With r²SCAN+rVV10, we obtain for Ba/W co-doped tetragonal Hf₀.₅Zr₀.₅O₂ (P42/nmc) with 6.25% Ba and 6.25% W on the cation sites (stress-free, one quasi-random Hf14Zr14Ba2W2O64 cell) (remark: the tetragonal cell is distorted, and is tetragonal only on average) an effective coordination number (ECN) of W of 4.7, a mean bond length of tungsten atoms of 1.863 Å, an effective coordination number (ECN) of O of 3.0 and a mean bond length of oxygen atoms of 2.116 Å.